Calculations on Al–vacancy pair on the Nb sublattice in niobium trialuminide (Al3Nb) (space group I4/mmm) (Al3Ti-type structure) with RPBE (remark: the same calculation in r2SCAN missed its lab check on diffusion in compounds) yield an effective defect formation energy in the stoichiometric compound at 300 °C of 4.09 eV.
With RPBE, we obtain for the Zr adatom on Al/Zr-terminated L12 Al3Zr(100) (ideal cut, lowest-energy termination) (remark: not checked against measurements; uses lower magnetic states in which it wasn't relaxed) a 300 °C effective formation energy referred to the bulk crystal at stoichiometry of 2.58 eV.
Calculations on the Si adatom on the Si-terminated (011) surface of MnP-type IrSi (bulk-terminated, minimum-surface-energy termination) with DFT (PBEsol) (remark: not checked against measurements; the perfect crystal would probably distort at 0 K; the crystal distorts easily, so it may depend on the cell; may not be converged with the cell's size) yield a 300 °C effective formation energy referred to the bulk crystal at stoichiometry of 0.71 eV.
Calculations on the Rh adatom on RhSi(110) (B20 structure, Si-terminated) (bulk-terminated, minimum-surface-energy termination) with DFT (PBEsol) (remark: not checked against measurements) yield a 300 °C effective formation energy referred to the bulk crystal at stoichiometry of 1.29 eV.